First-principles data

With r2SCAN+rVV10, we obtain for a sheet of SnAt2 (two layers, parallel, At over At) a lattice parameter a of 4.523 Å, an average nearest-neighbor distance of 3.261 Å, a vertical distance between the top and bottom atoms of 11.93 Å and a center-to-center interlayer distance of 8.020 Å.
Calculations on a two-dimensional (2D) nanosheet of Cl2Fe (bilayer, 180° twist, Cl on top of Cl) with r2SCAN+rVV10 yield a lattice parameter a of 3.492 Å, an average nearest-neighbor distance of 2.451 Å, a vertical distance between the top and bottom atoms of 9.182 Å and a center-to-center interlayer distance of 6.395 Å.
With DFT (r2SCAN), we obtain for V2GaC (P63/mmc) a lattice parameter a of 2.920 Å, a unit-cell parameter c of 12.79 Å, a calculated density of 6.457 g/cc, an average nearest-neighbor distance of 2.183 Å and an average distance from Ga to its 12 nearest neighbors of 2.805 Å. As measured, V2GaC (P63/mmc) has a = 2.93, c = 12.84 Å (MAX phase) and a density of 6.39 g/cm³ (theoretical density from lattice parameters).
Calculations on CoRu2Sc3 (P4/mmm) with DFT-PBEsol yield a lattice parameter a of 3.142 Å, a unit-cell parameter c of 9.386 Å, a calculated density of 7.098 g/cc, an average nearest-neighbor distance of 2.710 Å and an average distance from Co to its 8 nearest neighbors of 2.698 Å.